Compound & Case & Method & Remark & Isotropic ¹⁷O hyperfine coupling a [MHz] & Axial ¹⁷O hyperfine coupling b (A∥ = a + 2b) [MHz] \\
\hline
alpha-aluminum oxide & (O(i) + Ga(Al)) complex, charge +1, spin 1/2, about C1 symmetry, nucleus: O with 1 O at 1.32 Å and 1 Al at 1.77 Å, part of the defect and with the most spin & r2SCAN on HSE06 geometries & in a test radical the isotropic part was over 25% off the all-electron value & -63.2 & -90.3 \\